{"compound": "Nb1 W1", "system": "slab model of the (010) surface, parent-cubic {100} orientation, thickness of about 11 Å, with replacement of the outermost tungsten by molybdenum", "method": "r²SCAN", "DOS near E_F (about ±0.2 eV) [states/eV per atom]": 0.781}
{"compound": "In1 Ir4 Se8 (001) surface", "space_group": "F-43m", "system": "15.9 Å slab", "method": "PET-MAD-S 1.6 (machine-learned potential)", "E_surf [J m⁻²]": 0.4}
{"compound": "Ga3 Mg3 Pd1 Pt2", "space_group": "P31m", "system": "Ga_{Pt}⁰, 27-atom supercell, referenced to the pure elements", "method": "OFR2", "remark": "doubtful: it includes the strain energy of another functional's geometry", "defect formation enthalpy ΔH_f [eV]": 1.6}
{"compound": "HfVGa", "space_group": "P4/nmm", "system": "(100) surface, 3.7 Å film", "method": "PBEsol", "DOS near E_F (about ±0.2 eV) [states/eV per atom]": 1.490}
{"compound": "S4 Se2 Sn3", "space_group": "C2/m", "system": "two-dimensional structure, 1 ML", "method": "r2SCAN+D3(BJ)", "E_form [eV atom⁻¹]": -0.5}
{"compound": "Au1 V8 (100) surface", "space_group": "I4/mmm", "system": "4.4 Å slab", "method": "HSE06", "DOS near E_F (about ±0.2 eV) [states/eV per atom]": 0.654}
{"compound": "Al3 In4 P5 Sb2", "space_group": "Cm", "system": "As_{Sb} (next to 3 Al and 1 In), substituted fraction x = 1/4", "method": "evGW@r2SCAN", "calculated maximum gap around the Fermi energy [eV]": 1.201, "calculated energy separation between the highest filled and lowest empty states [eV]": 1.201}
{"compound": "Al3 Ru1 Ta2", "space_group": "P63/mmc", "method": "HSEsol+SOC", "calculated VBM–CBM gap [eV]": 0.0}